Computed values

When V_O–2H complex near the interface of a-HfO2 on a-InGaZn4O7 (0.2 Å into the amorphous HfO2 from interface 1) is calculated with DFT-HSE06 (remark: one site in one model; the defect moves or rebonds away from this site; a lower structure may be missing; the passivant doesn't stay bonded at the defect; not checked against measurements), the passivation reaction energy (negative if exothermic) exchanging atoms with H2 molecules (Fermi level at mid-gap of amorphous InGaZn4O7) is -3.48 eV.
We ran HISS on an O vacancy with added 2 H near the interface of amorphous SiO2 on amorphous InGaZnO4 (6.4 Å into the amorphous InGaZnO4 from interface 1) (remark: one site in one model; a nearby site is lower; a lower state of another sort isn't counted; a lower structure may be missing; the passivant doesn't stay bonded at the defect; includes a wider rearrangement of the stack; an unsure charge correction; its depth differs with its charge; not checked against measurements) and found that its passivation reaction energy (negative if exothermic) exchanging atoms with H2 molecules (Fermi level at mid-gap of amorphous InGaZnO4) is -4.41 eV.